DFT results

crystal	space group	method	remark	result
RbGd2F7 (rubidium gadolinium fluoride)	C2/m	GGA-PBE	-	maximum local magnetic moment 6.83 μ_B; magnetic polarization J 0.00 T; ferromagnetic stabilization energy relative to the lowest competing magnetic order 0.0 meV per magnetic atom
LaEuScO4	I4mm	r²SCAN	the magnetic order is undecided	maximum local magnetic moment 6.62 μ_B; magnetic polarization J 0.81 T; ferromagnetic stabilization energy relative to the lowest competing magnetic order 1 meV per magnetic atom
YCr2Ge2 (yttrium chromium germanide)	I4/mmm	r²SCAN	-	maximum local magnetic moment 3.11 μ_B; magnetic polarization J 0.00 T; absolute DOS spin polarization at EF 0.0 %; ferromagnetic stabilization energy relative to the lowest competing magnetic order -297 meV per magnetic atom
BiOsTcO6 (bismuth osmium technetium oxide)	P312	r²SCAN	-	maximum local magnetic moment 1.60 μ_B; magnetic polarization J 0.00 T
NaFe11O16 (sodium iron oxide)	P1	r2SCAN+U	-	maximum local magnetic moment 3.95 μ_B; magnetic polarization J 0.00 T; ferromagnetic stabilization energy relative to the lowest competing magnetic order -166 meV per magnetic atom
LiCo2O4	I41/amd	r2SCAN+U	-	maximum local magnetic moment 1.02 μ_B; magnetic polarization J 0.00 T; ferromagnetic stabilization energy relative to the lowest competing magnetic order -4 meV per magnetic atom
Eu2Ta5O9	P4/mmm	r²SCAN	the magnetic order is undecided	maximum local magnetic moment 6.82 μ_B; magnetic polarization J 0.79 T; absolute DOS spin polarization at EF 7 %; ferromagnetic stabilization energy relative to the lowest competing magnetic order 2 meV per magnetic atom
U2MnC3 (uranium manganese carbide)	Immm	r²SCAN	-	maximum local magnetic moment 2.25 μ_B; magnetic polarization J 0.00 T; absolute DOS spin polarization at EF 0.0 %